Simulation summary

When ScTaGe (space group P4/nmm) is calculated with r2SCAN, the γ (most stable face and termination) is 1.12 J m-2 and the work function Φ for the most stable facet and termination is 2.60 eV.

When CrB-type SrGe is calculated with r²SCAN+rVV10, the γ (most stable face and termination) is 0.53 J m-2 and the work function Φ for the most stable facet and termination is 2.00 eV.